aqueous half-reaction [RuO3(OH)(H2O)] + H⁺ + e⁻ ⇌ [RuO(OH)4]; ωB97M-V/SMD//B3LYP-D4 with 12 explicit outer waters (remark: the method's mean absolute error on like measurements is 0.19 V; spin-contaminated; a structure keeps a stray imaginary mode); standard reduction potential on the SHE scale: 1.82 V
aqueous half-reaction [CeCl(H2O)7]³⁺ + e⁻ ⇌ [CeCl(H2O)7]²⁺; ωB97M-V/SMD//B3LYP-D4 with no outer waters and a literature proton hydration energy (remark: this method missed its lab check; the method's mean absolute error on like measurements is 0.49 V); standard reduction potential on the SHE scale: 2.68 V